Calculated properties

[r²SCAN] a-InZnO (In:Zn = 1:5), O atom (bonded to 4 Zn; 2.62 Å from the defect) at interstitial H (charge -1; as H on metal; nearest metals Zn at 1.6 Å, Zn at 1.6 Å, Zn at 2.6 Å, Zn at 2.7 Å and Zn at 2.9 Å) (remark: not checked against measurements; a learned potential made the glass; the structure isn't a minimum in HSE06; usually not the lowest form at this charge; includes a lasting rearrangement of the glass; without the cell's charged background, about 0.2 eV higher per unit of positive charge; with the core hole its sign may differ): initial-state chemical shift of the O 1s binding energy from its mean in the defect-free film = -0.04 eV, initial-state contribution to the O 1s binding energy shift, referenced to the same atom with no defect present = -0.12 eV
[r²SCAN] a-InZnO (In:Zn = 5:1), O atom (neighbours Zn at 1.89 Å (which has 4 O), In at 2.06 Å (5 O), In at 2.16 Å (4 O), In at 2.45 Å (6 O); 2.31 Å from the defect) at an O vacancy holding one H (charge +1; as H on metal; the missing O was bonded to 3 In; nearest metals In at 2.1 Å, In at 2.3 Å, In at 2.4 Å, Zn at 3.1 Å and In at 3.8 Å) (remark: not checked against measurements; a learned potential made the glass; without the cell's charged background, about 0.2 eV higher per unit of positive charge; with the core hole its sign may differ): initial-state chemical shift of the O 1s binding energy from its mean in the defect-free film = 0.69 eV, initial-state contribution to the O 1s binding energy shift, referenced to the same atom with no defect present = 0.67 eV
[r²SCAN] Ga2O3 in the amorphous state, O atom (bonded to 3 Ga; 3.80 Å from the defect) at interstitial H (charge -1; as H on metal; nearest metals Ga at 1.5 Å, Ga at 2.6 Å, Ga at 2.6 Å, Ga at 2.7 Å and Ga at 3.4 Å) (remark: not checked against measurements; a learned potential made the glass; usually not the lowest form at this charge; without the cell's charged background, about 0.2 eV higher per unit of positive charge; with the core hole its sign may differ): initial-state chemical shift of the O 1s binding energy from its mean in the defect-free film = -0.15 eV, initial-state contribution to the O 1s binding energy shift, referenced to the same atom with no defect present = -0.09 eV
[r²SCAN] a-GaZnO (Ga:Zn = 1:2), O atom (of a hydroxyl; neighbours Ga at 1.90 Å (which has 4 O), Zn at 2.04 Å (4 O), Zn at 2.26 Å (5 O); H at 1.011 Å; 1.01 Å from the defect) at interstitial H (charge +1; as a hydroxyl; nearest metals Zn at 2.3 Å, Zn at 2.5 Å, Ga at 2.6 Å, Zn at 2.8 Å and Zn at 2.9 Å) (remark: not checked against measurements; a learned potential made the glass; without the cell's charged background, about 0.2 eV higher per unit of positive charge; with the core hole its sign may differ): initial-state chemical shift of the O 1s binding energy from its mean in the defect-free film = 0.66 eV, initial-state contribution to the O 1s binding energy shift, referenced to the same atom with no defect present = 1.07 eV